DFT results

| compound | space group | method | energy of formation [eV/atom] |
|---|---|---|---|
| Li3B13N14 | Pm | r²SCAN+rVV10 | -1.3 |